- gaseous Nb(NEt2), name: (diethylamido)niobium: ωB97M-V//ωB97X-D3(BJ) (remark: the triplet is spin-contaminated, so the true gap may differ much) E(triplet) − E(quintet) 0.40 eV
- e + WO₂F → O + WOF+ + 2e (dissociative ionization, gas phase): PBE0-D3(BJ)//ωB97X-D3(BJ) (remark: not checked against measurements) minimum energy thermochemically required for the reaction at 0 K 15.79 eV
- appearance of F⁺ from gaseous SbH₂F under electron impact (co-products: SbH₂ + 2 e⁻): PBE0-D3(BJ)//ωB97X-D3(BJ) (remark: not checked against measurements) minimum energy thermochemically required for the reaction at 0 K 21.62 eV
- amorphous InGaZnO4, O atom (neighbours Ga at 1.87 Å (which has 4 O), Zn at 2.00 Å (2 O), Zn at 2.09 Å (4 O), In at 2.23 Å (6 O); 2.92 Å from the defect) at an O vacancy (charge +1; the missing O was bonded to 1 Ga and 2 Zn; nearest metals Zn at 1.8 Å, Zn at 2.6 Å, Ga at 3.5 Å, Zn at 3.6 Å and Zn at 3.6 Å): r²SCAN (remark: not checked against measurements; a learned potential made the glass; it may ionize in a larger cell; this form is never the stable one in HSE06) A_iso(¹⁷O) -74.8 MHz, ¹⁷O hyperfine tensor eigenvalue closest to zero -66.2 MHz, ¹⁷O hyperfine tensor eigenvalue of second-largest magnitude -66.8 MHz, largest-magnitude ¹⁷O A-tensor principal component -91.2 MHz
- gaseous Mo(PMe3)2⁻, sextet, anion of: bis(trimethylphosphine)molybdenum: ωB97M-V//ωB97X-D3(BJ) (remark: a ground state's spin is unsure; more diffuse functions might bind the anion more; the ion is at best metastable) electronic energy of the quartet relative to the sextet 0.19 eV
- Ge-Ge bond-breaking step in germanium etching by aqueous F⁻ (cluster model GeH₂(OH)-GeH₃), 3 additional explicit water molecules, 1 M etchant, associative pathway, not the lowest path found: ωB97M-V/C-PCM//B3LYP-D4 (remark: this method missed its lab check; rough, as a constrained structure stands in for a saddle; ωB97M-V's barriers for Ge and SiGe are far above those from measured etch rates) Gibbs free energy of activation ΔG‡ at 25 °C for the greatest climb from the reactants or any previously reached minimum 111.8 kJ/mol
- amorphous In-Ga-Zn-O (In:Ga:Zn = 2:3:1), Ga atom (bonded to 5 O; 3.41 Å from the defect) at interstitial H (charge -1; as H on metal; nearest metals Ga at 1.8 Å, In at 2.0 Å, Ga at 2.8 Å, Ga at 3.0 Å and Ga at 3.2 Å): r²SCAN (remark: such values missed their lab check; a learned potential made the glass; usually not the lowest form at this charge) gallium-71 quadrupolar coupling C_Q -11.1 MHz, asymmetry parameter of the nuclear quadrupole interaction 0.63
- α-cristobalite SiO2(101) with 4.9 single silanols per nm², N atom (in C10H24N3W; bonded to C and W; one of 2 alike) of the adsorbed product of the step O-H* + W(NtBu)2(NMe2)2 → O-W(NtBu)2(NMe2)* + HNMe2, coverage 0.61 per nm²: HSE06 ΔSCF on r2SCAN+rVV10 geometries (remark: not checked against measurements; the product may have lower forms) core-level N 1s binding-energy shift (relative to N bonded to C and W in gaseous W(NtBu)2(NMe2)2) 0.62 eV